Simulation summary

1. wurtzite GaN, (0001) film at -2% biaxial strain, single domain: r²SCAN+rVV10 (remark: not checked against measurements) piezoelectric tensor element e33 0.59 C m⁻², piezoelectric tensor element e31 -0.64 C m⁻², piezoelectric tensor element e15 -0.42 C m⁻², clamped-film piezoelectric coefficient e31,f -0.78 C m⁻²
2. hexagonal wurtzite AlN with a cation-site Ti fraction of 8.33% and an anion-site C fraction of 8.33%, fully relaxed, single Al44Ti4C4N44 SQS, single domain: PBEsol (remark: not checked against measurements) piezoelectric tensor element e33 1.88 C m⁻², piezoelectric tensor element e31 -0.66 C m⁻², piezoelectric tensor element e15 -0.28 C m⁻², clamped-film piezoelectric coefficient e31,f -1.39 C m⁻²
3. Lu-doped wurtzite Ga0.75Sc0.25N with Lu on 2.08% of cation sites, fully relaxed, single Ga35Sc12LuN48 SQS, single domain: r²SCAN+rVV10 (remark: not checked against measurements) piezoelectric tensor element e33 1.57 C m⁻², piezoelectric tensor element e31 -0.53 C m⁻², piezoelectric tensor element e15 -0.28 C m⁻², clamped-film piezoelectric coefficient e31,f -1.26 C m⁻²
4. wz-AlN:Sc (50 at.% of cations) with Sc in unbroken [0001] columns, Al24Sc24N48 supercell, cell relaxed to zero stress, no domain walls: r²SCAN+rVV10 (remark: functionals disagree widely) piezoelectric tensor element e33 3.54 C m⁻²
5. Pca2₁ Hf0.5Zr0.5O2:N (9.38% anion-site substitution, 4.69% of O sites vacant for charge compensation), σ = 0, Hf16Zr16O55N6 SQS (one configuration), monodomain, direction 1 = longest axis, direction 3 = +P defined from the fluorite structure: r²SCAN (remark: not checked against measurements; a more distorted form of the stress-free polar phase is lower) piezoelectric tensor element e33 -0.71 C m⁻², piezoelectric tensor element e31 -0.64 C m⁻², piezoelectric tensor element e32 -0.93 C m⁻², piezoelectric tensor element e15 -0.03 C m⁻², piezoelectric tensor element e24 0.57 C m⁻²
6. polar orthorhombic (Pca21) HfO2 with Lu on 12.5% of the cation sites and Ta on 12.5% of the cation sites, σ = 0, Hf24Lu4Ta4O64 SQS (one configuration), monodomain, direction 1 = longest axis, direction 3 = +P defined from the fluorite structure: LDA (remark: not checked against measurements) piezoelectric tensor element e33 -1.47 C m⁻², piezoelectric tensor element e31 -1.37 C m⁻², piezoelectric tensor element e32 -1.33 C m⁻², piezoelectric tensor element e15 -0.18 C m⁻², piezoelectric tensor element e24 0.74 C m⁻²
7. polar o-Hf0.5Zr0.5O2 with 3.12% of the cations replaced by Ca and 1.56% of the O sites left vacant as compensation, biaxially strained (+3%) (111) film, one Zr16Hf15CaO63 special quasi-random supercell, monodomain state, direction 1 the long axis and direction 3 the polar axis, with P measured from fluorite: PBEsol (remark: not checked against measurements) piezoelectric tensor element e33 -1.22 C m⁻², piezoelectric tensor element e31 -2.49 C m⁻², piezoelectric tensor element e32 -1.95 C m⁻², piezoelectric tensor element e15 -0.38 C m⁻², piezoelectric tensor element e24 0.90 C m⁻²
8. polar orthorhombic (Pca21) ZrO2, (011) layer strained biaxially by 0%, no domain walls, long axis as 1 and polarization direction as 3, fluorite taken as the nonpolar reference: PBEsol (remark: not checked against measurements) piezoelectric tensor element e33 -1.57 C m⁻², piezoelectric tensor element e31 -1.57 C m⁻², piezoelectric tensor element e32 -1.81 C m⁻², piezoelectric tensor element e15 -0.26 C m⁻², piezoelectric tensor element e24 0.78 C m⁻²